First-principles data

formula & space group & functional & remark & formation energy [eV atom⁻¹] \\
\hline
Hf2ZrVN4 & #25 & PBEsol & doubtful: it includes the strain energy of another functional's geometry & -1.71 \\
ordered Ta1.5Nb0.5S5 & #99 & PET-OMat-S (machine-learned potential) & - & -0.48 \\